Calculations on the reaction RuCpEt(CO)2 → Ru(C5H5)Et(CO)* + CO (RuCpEt(CO)2 = dicarbonyl(cyclopentadienyl)(ethyl)ruthenium) at a full inhibitor layer of (dimethylamino)trimethylsilane (bound by SiMe3(NMe2) + H* → SiC3H9* + C2H7N; 2.8 per nm²) on amorphous SiO<sub>2</sub> film surface with an areal OH density of 4.1/nm² (simulation cell cross-section 1.45 nm²) with rev-vdW-DF2//r2SCAN+rVV10 (remark: not checked against measurements; from a constrained structure, not a true saddle; one patch of a glass that a learned potential made; the slab has a lower form) yield a transition-state energy (relative to the separated reactants) of 4.37 eV, an activation barrier (from the adsorbed state) of 4.86 eV and a shift of the transition-state energy by the inhibitor (inhibited less uninhibited surface, each at its best site) of 2.96 eV.

Calculations on the reaction [C4H7O]* + Ru(PhEt)(Et-chd) → [C4H7O]Ru(PhEt)* + Et-chd (Ru(PhEt)(Et-chd) = (1-ethyl-1,4-cyclohexadiene)(ethylbenzene)ruthenium) at a full inhibitor layer of butanal (bound by butanal → C4H7O* + ½ H2; 3.8 per nm²) on clean ruthenium (0001) surface (simulation cell cross-section 1.57 nm²) with rev-vdW-DF2//r2SCAN+rVV10 (remark: not checked against measurements; from a constrained structure, not a true saddle) yield a transition-state energy (relative to the separated reactants) of 1.60 eV and an activation barrier (from the adsorbed state) of 2.38 eV.